SrRhNiBiSb (space group #129) was studied in LDA (VWN), where its DOS within ~0.2 eV of E_F equals 0.708 states/eV per atom.
Within r2SCAN-L, NbIrCo2 intermetallic (space group #38) (remark: doubtful: it includes the strain energy of another functional's geometry) is found to have a formation energy from the elements of -0.27 eV/atom.
Sr2Pd3ZnGe4 (space group P-4m2) was studied in optB88-vdW, where its calculated band gap equals 0.00 eV.
BaZrO3 (barium zirconium oxide) (space group #140) (+6.75% shear deformation between [110] and [001]) was studied in r²SCAN, where its elastic strain energy equals 18.96 meV atom⁻¹ and its τ_shear equals 6.140 GPa.